DFT results

Crystal  Symmetry  System  Method  Remark  Result
Si$_3$N$_4$/Al$_{0.25}$Ga$_{0.75}$N stack with interfaces on the polar Al$_{0.25}$Ga$_{0.75}$N faces  -  Si atom (bonded to 4 N at 1.74 to 1.91 Å; 4.1 Å from the defect's centre; 2.2 Å into the amorphous Si3N4 from the interface at the metal face (0001) of Al0.25Ga0.75N) at a Ga dangling bond (backed by three N) (charge +1; 1.1 Å into the Al0.25Ga0.75N from the interface at the metal face (0001) of Al0.25Ga0.75N) in a stack  PBEsol ΔSCF on HSE06 geometries  atoms' shifts narrowly missed their lab check; one small model of the interface; the frozen core made Si's shifts 12% too large in test molecules  Si 2p BE shift vs. the same atom without the defect 0.33 eV; contribution of initial-state effects to the silicon 2p XPS shift compared with the same atom without the defect 0.26 eV; screening part of the defect-induced Si 2p core-level shift (same atom, with vs. without the defect) 0.07 eV
fully strained Si$_{0.75}$Ge$_{0.25}$ on Si(001)  -  Si atom (bonded to 3 Si at 2.35 to 2.49 Å; 2.1 Å from the defect's centre; 7.5 Å into the Si0.75Ge0.25 from the other interface) at a Si vacancy (charge 0; 7.6 Å into the Si0.75Ge0.25 from the interface) in a stack  r2SCAN ΔSCF on HSE06 geometries  atoms' shifts narrowly missed their lab check; one small model of the interface; the frozen core made Si's shifts 12% too large in test molecules  Si 2p BE shift vs. the same atom without the defect -0.12 eV
Si$_4$O$_5$N$_2$/Si(001) stack  -  Si atom (bonded to 1 P at 2.26 Å and 3 Si at 2.36 to 2.39 Å; bonded to the added P; 2.1 Å into the Si from the interface) at a Si dangling bond (backed by three Si, a centre of the Pb family) with P in place of the Si (charge 0; 0.9 Å into the Si from the interface) in a stack  PBEsol ΔSCF on HSE06 geometries  atoms' shifts narrowly missed their lab check; one small model of the interface; the frozen core made Si's shifts 12% too large in test molecules  Si 2p BE shift vs. the same atom without the defect 0.40 eV; contribution of initial-state effects to the silicon 2p XPS shift compared with the same atom without the defect 0.39 eV; screening part of the defect-induced Si 2p core-level shift (same atom, with vs. without the defect) 0.01 eV
4H-SiC(1$\bar{1}$00) with an overlayer of SiO$_2$  -  Si atom (bonded to 4 O at 1.61 to 1.66 Å; 3.1 Å from the defect's centre; 2.0 Å into the amorphous SiO2 from the interface) at a Si dangling bond (backed by three C) (charge -1; 0.2 Å into the 4H-SiC from the interface) in a stack  PBEsol ΔSCF on HSE06 geometries  atoms' shifts narrowly missed their lab check; one small model of the interface; the frozen core made Si's shifts 12% too large in test molecules  Si 2p BE shift vs. the same atom without the defect -0.77 eV; contribution of initial-state effects to the silicon 2p XPS shift compared with the same atom without the defect -0.53 eV; screening part of the defect-induced Si 2p core-level shift (same atom, with vs. without the defect) -0.24 eV
4H-SiC  P63mc  O on C's site next to interstitial H, 4H polytype, charge -1, on the C site with 4 Si at 1.89 Å, atom: Si with 1 H at 1.63 Å, 1 O at 1.70 Å and 3 C at 1.86 to 1.94 Å, 1.6 Å from the defect  r2SCAN ΔSCF  such values missed their lab check; the frozen core may make Si's shifts 10 to 20% too large  Si 2p BE shift referenced to the same crystallographic site in the pristine host 0.03 eV; Si 2p binding energy minus its site-averaged value in the defect-free lattice 0.05 eV; initial-state term of ΔE$_B$(Si 2p) (defective minus perfect crystal, same site) -0.01 eV; ΔE$_B$(Si 2p) due to final-state effects (vs. the same site in the pristine host) 0.04 eV
SiO$_2$/GaN(1$\bar{1}$00)  -  Si atom (bonded to 4 O at 1.60 to 1.75 Å; 2.7 Å from the defect's centre; 2.7 Å into the amorphous SiO2 from the interface) at an O vacancy (charge +2; 4.3 Å into the amorphous SiO2 from the interface) in a stack  r2SCAN ΔSCF on HSE06 geometries  atoms' shifts narrowly missed their lab check; one small model of the interface; the frozen core made Si's shifts 12% too large in test molecules  Si 2p BE shift vs. the same atom without the defect 1.58 eV
cubic BAs  -  complex of substitutional C on the As site and substitutional Si on the B site, charge 0, atom: Si with 1 C at 1.89 Å and 3 As at 2.33 Å, part of the defect  PBEsol ΔSCF on r2SCAN geometries  such values missed their lab check; one k-point can split like atoms by about 0.3 eV; the frozen core may make Si's shifts 10 to 20% too large  Si 2p core-level binding energy shift relative to substitutional Si on the B site in charge state +1 -0.25 eV
HfO$_2$/SiO$_2$/Si$_{0.75}$Ge$_{0.25}$(001) (channel strained to Si)  -  Si atom (bonded to 1 H at 1.48 Å, 2 Si at 2.35 Å and 1 Ge at 2.39 Å; bonded to the added H; 1.6 Å into the Si0.75Ge0.25 from the Si0.75Ge0.25/SiO2 interface at the channel's upper face) at a Si vacancy with added 2 H (charge -1; spin moment 1 μB; 2.5 Å into the Si0.75Ge0.25 from the Si0.75Ge0.25/SiO2 interface at the channel's upper face) in a stack  r2SCAN ΔSCF on HSE06 geometries  atoms' shifts narrowly missed their lab check; one small model of the interface; the alloy is an ordered stand-in; the mean of any spin-split line; the frozen core made Si's shifts 12% too large in test molecules  Si 2p BE shift vs. the same atom without the defect -0.36 eV
amorphous InGaZnO$_4$ capped with amorphous SiO$_2$ (model no. 2)  -  Si atom (bonded to 1 F at 1.57 Å and 3 O at 1.61 to 1.64 Å; bonded to the added F; 5.8 Å into the amorphous SiO2 from the other interface) at an O vacancy with added 2 F (charge 0; 5.3 Å into the amorphous SiO2 from the interface) in a stack  PBEsol ΔSCF on HSE06 geometries  atoms' shifts narrowly missed their lab check; one small model of the interface; the frozen core made Si's shifts 12% too large in test molecules  Si 2p BE shift vs. the same atom without the defect 0.18 eV; contribution of initial-state effects to the silicon 2p XPS shift compared with the same atom without the defect -0.03 eV; screening part of the defect-induced Si 2p core-level shift (same atom, with vs. without the defect) 0.21 eV
AlN  -  complex of substitutional Ca on the Al site and substitutional Si on the Al site, charge 0, atom: Si with 4 N at 1.71 to 1.79 Å, part of the defect  r2SCAN ΔSCF  such values missed their lab check; the frozen core may make Si's shifts 10 to 20% too large  Si 2p core-level binding energy shift relative to substitutional Si on the Al site in charge state +1 -0.69 eV; Si 2p BE shift due to initial-state effects, relative to the Si-on-Al defect at q = +1 -0.70 eV; final-state relaxation contribution to the Si 2p BE shift (reference: Si on the Al sublattice at charge +1) 0.01 eV
SiO$_2$/Si(110) stack  -  Si atom (bonded to 3 Si at 2.33 to 2.36 Å; 2.2 Å from the defect's centre; 2.9 Å into the Si from the interface) at a Si vacancy (charge -1; spin moment 1 μB; 2.9 Å into the Si from the interface) in a stack  PBEsol ΔSCF on HSE06 geometries  atoms' shifts narrowly missed their lab check; one small model of the interface; the mean of any spin-split line; the frozen core made Si's shifts 12% too large in test molecules  silicon 2p core-electron binding energy relative to its average inside the Si with the defect absent -0.93 eV
layer of SiO$_2$ on top of Si$_3$N$_4$  -  Si atom (bonded to 2 O at 1.64 to 1.65 Å, 1 N at 1.70 Å and 1 Si at 2.38 Å; 1.5 Å from the defect's centre; 0.4 Å into the amorphous SiO2 from the interface) at an O vacancy (charge -1; spin moment 1 μB; 0.4 Å into the amorphous SiO2 from the interface) in a stack  PBEsol ΔSCF on HSE06 geometries  atoms' shifts narrowly missed their lab check; one small model of the interface; the mean of any spin-split line; the carrier is trapped on other atoms nearby; the frozen core made Si's shifts 12% too large in test molecules; includes this model's interface dipole  core-level shift (CLS) of Si 2p from its mean binding energy inside the pristine (defect-free) amorphous Si$_3$N$_4$ -0.76 eV
(001) silicon with ZrO$_2$ over an interlayer of SiO$_2$  -  Si atom (bonded to 1 O at 1.68 Å and 3 Si at 2.39 to 2.49 Å; 1.3 Å from the defect's centre; 0.3 Å into the Si from the Si/SiO2 interface at the channel's upper face) at an O vacancy (charge 0; 0.1 Å into the amorphous SiO2 from the Si/SiO2 interface at the channel's upper face) in a stack  PBEsol ΔSCF on HSE06 geometries  atoms' shifts narrowly missed their lab check; one small model of the interface; the frozen core made Si's shifts 12% too large in test molecules  Si 2p BE shift vs. the same atom without the defect -0.60 eV; contribution of initial-state effects to the silicon 2p XPS shift compared with the same atom without the defect -0.20 eV; screening part of the defect-induced Si 2p core-level shift (same atom, with vs. without the defect) -0.40 eV
rutile GeO$_2$  P4$_2$/mnm, tetragonal  complex of substitutional Sb on the Ge site and substitutional Si on the Ge site, charge +1, atom: Si with 6 O at 1.76 to 1.85 Å, part of the defect  r2SCAN ΔSCF  such values missed their lab check; the frozen core may make Si's shifts 10 to 20% too large  Si 2p core-level binding energy shift relative to substitutional Si on the Ge site in charge state 0 0.39 eV; Si 2p BE shift due to initial-state effects, relative to the Si-on-Ge defect at q = 0 0.38 eV; final-state relaxation contribution to the Si 2p BE shift (reference: Si on the Ge sublattice at charge 0) 0.01 eV
m-HfO$_2$(001) on a-SiO$_2$  -  Si atom (bonded to 3 O at 1.63 to 1.66 Å and 1 Si at 2.47 Å; 1.4 Å from the defect's centre; 5.7 Å into the amorphous SiO2 from the interface) at an O vacancy (charge 0; 4.9 Å into the amorphous SiO2 from the interface) in a stack  PBEsol ΔSCF on HSE06 geometries  atoms' shifts narrowly missed their lab check; one small model of the interface; the frozen core made Si's shifts 12% too large in test molecules  core-level shift (CLS) of Si 2p from its mean binding energy inside the pristine (defect-free) amorphous SiO$_2$ -0.38 eV; Si 2p initial-state shift with respect to the average binding energy in the interior of the amorphous SiO$_2$ without the defect 0.15 eV; final-state contribution to the Si 2p core-level shift relative to the mean line inside defect-free amorphous SiO$_2$ -0.53 eV
zinc-blende SiGe  F-43m  Os on Si's site, an ordered alloy, charge 0, atom: Si with 4 Ge at 2.40 to 2.42 Å, 3.9 Å from the defect  HSE06 ΔSCF on r2SCAN geometries  such values missed their lab check; metastable, as the same atoms form a lower defect; one k-point can split like atoms by about 0.3 eV; the frozen core may make Si's shifts 10 to 20% too large  binding-energy shift of the Si 2p photoemission peak from its position in the defect-free material -0.09 eV
SiO$_2$ on strained Si$_{0.75}$Ge$_{0.25}$(001) lattice-matched in plane to Si  -  Si atom (bonded to 3 Si at 2.35 to 2.55 Å and 1 Ge at 2.47 Å; 2.1 Å from the defect's centre; 7.8 Å into the Si0.75Ge0.25 from the interface) at a Si vacancy (charge -2; 8.9 Å into the Si0.75Ge0.25 from the interface) in a stack  r2SCAN ΔSCF on HSE06 geometries  atoms' shifts narrowly missed their lab check; one small model of the interface; the alloy is an ordered stand-in; the frozen core made Si's shifts 12% too large in test molecules  Si 2p BE shift vs. the same atom without the defect -0.85 eV
HfO$_2$/SiO$_2$/Si$_{0.5}$Ge$_{0.5}$(001) (channel strained to Si)  -  Si atom (bonded to 1 H at 1.63 Å, 3 Ge at 2.36 to 2.53 Å and 1 Si at 2.37 Å; bonded to the added H; 6.2 Å into the Si0.5Ge0.5 from the Si0.5Ge0.5/SiO2 interface at the channel's upper face) at interstitial H (charge -1; 7.2 Å into the Si0.5Ge0.5 from the Si0.5Ge0.5/SiO2 interface at the channel's upper face) in a stack  r2SCAN ΔSCF on HSE06 geometries  atoms' shifts narrowly missed their lab check; one small model of the interface; the alloy is an ordered stand-in; the frozen core made Si's shifts 12% too large in test molecules  Si 2p BE shift vs. the same atom without the defect -0.40 eV
AlAs  -  complex of substitutional Be on the Al site and substitutional Si on the Al site, charge 0, atom: Si with 4 As at 2.38 to 2.41 Å, part of the defect  r2SCAN ΔSCF  such values missed their lab check; one k-point can split like atoms by about 0.3 eV; the frozen core may make Si's shifts 10 to 20% too large; less sure, as charge may have moved towards the hole  Si 2p core-level binding energy shift relative to substitutional Si on the Al site in charge state +1 -0.36 eV; final-state relaxation contribution to the Si 2p BE shift (reference: Si on the Al sublattice at charge +1) 0.01 eV
a-Al$_2$O$_3$-coated a-SiO$_2$  -  Si atom (bonded to 4 O at 1.58 to 1.81 Å; 2.4 Å from the defect's centre; 4.5 Å into the amorphous SiO2 from the interface) at an O vacancy (charge +2; 2.9 Å into the amorphous SiO2 from the interface) in a stack  r2SCAN ΔSCF on HSE06 geometries  atoms' shifts narrowly missed their lab check; one small model of the interface; the frozen core made Si's shifts 12% too large in test molecules  Si 2p BE shift vs. the same atom without the defect 2.71 eV
orthorhombic-phase (100) Hf$_{0.5}$Zr$_{0.5}$O$_2$ on top of a-SiO$_2$  -  Si atom (bonded to 3 O at 1.63 to 1.70 Å and 1 Al at 2.53 Å; bonded to the added Al; at the interface) at an O vacancy with 2 Al in place of Hf and Zr beside it (charge -2; 1.0 Å into the orthorhombic Hf0.5Zr0.5O2 from the interface) in a stack  HSE06 ΔSCF  atoms' shifts narrowly missed their lab check; one small model of the interface; the alloy is an ordered stand-in; the frozen core made Si's shifts 12% too large in test molecules  Si 2p BE shift vs. the same atom without the defect -2.01 eV
SiO$_2$ on strained Si$_{0.5}$Ge$_{0.5}$(001) lattice-matched in plane to Si  -  Si atom (bonded to 3 O at 1.63 to 1.65 Å and 1 Si at 2.41 Å; 1.5 Å from the defect's centre; 1.3 Å into the amorphous SiO2 from the interface) at an O vacancy (charge 0; 2.7 Å into the amorphous SiO2 from the interface) in a stack  PBEsol ΔSCF on HSE06 geometries  atoms' shifts narrowly missed their lab check; one small model of the interface; the alloy is an ordered stand-in; the frozen core made Si's shifts 12% too large in test molecules  Si 2p BE shift vs. the same atom without the defect -0.60 eV; contribution of initial-state effects to the silicon 2p XPS shift compared with the same atom without the defect -0.18 eV; screening part of the defect-induced Si 2p core-level shift (same atom, with vs. without the defect) -0.42 eV
fully strained Si$_{0.5}$Ge$_{0.5}$ on Si(001)  -  Si atom (bonded to 4 Si at 2.34 to 2.60 Å; 2.1 Å from the defect's centre; 7.7 Å into the Si0.5Ge0.5 from the other interface) at a Ge vacancy (charge -2; 7.8 Å into the Si0.5Ge0.5 from the interface) in a stack  HSE06 ΔSCF  atoms' shifts narrowly missed their lab check; one small model of the interface; the frozen core made Si's shifts 12% too large in test molecules  Si 2p core-level shift (CLS) from the mean binding energy inside the Si$_{0.5}$Ge$_{0.5}$ in the absence of the defect -0.78 eV
Si$_3$N$_4$/Si(001) stack  -  Si atom (bonded to 4 Si at 2.30 to 2.48 Å; 3.5 Å from the defect's centre; 2.6 Å into the Si from the interface) at an N dangling bond (backed by two Si) with added H (charge +2; 0.1 Å into the amorphous Si3N4 from the interface) in a stack  r2SCAN ΔSCF on HSE06 geometries  atoms' shifts narrowly missed their lab check; one small model of the interface; includes a wider rearrangement of the stack; the frozen core made Si's shifts 12% too large in test molecules  silicon 2p core-electron binding energy relative to its average inside the Si with the defect absent 0.54 eV
amorphous SiO2 between TiN(001) electrodes with 1.7 more O per nm²  -  Si atom (bonded to 2 O at 1.66 to 1.76 Å, 1 N at 1.93 Å and 1 Ti at 2.56 Å; 2.9 Å from the defect's centre; 2.0 Å into the amorphous SiO2 from the electrode's outer plane) at H on O's site (2.0 Å into the amorphous SiO2 from the electrode's outer plane) in a stack  r2SCAN ΔSCF  atoms' shifts narrowly missed their lab check; one small model of the interface; the frozen core made Si's shifts 12% too large in test molecules  Si 2p BE shift vs. the same atom without the defect -1.61 eV
Si(001) channel with La-doped HfO$_2$/SiO$_2$ as gate dielectric  -  Si atom (bonded to 1 P at 2.33 Å and 3 Si at 2.35 to 2.37 Å; bonded to the added P; 1.8 Å into the Si from the Si/SiO2 interface at the channel's lower face) at a Si dangling bond (backed by two Si and one O) with P in place of the Si (charge 0; 0.3 Å into the Si from the Si/SiO2 interface at the channel's lower face) in a stack  HSE06 ΔSCF  atoms' shifts narrowly missed their lab check; one small model of the interface; the frozen core made Si's shifts 12% too large in test molecules  silicon 2p core-electron binding energy relative to its average inside the Si with the defect absent 0.03 eV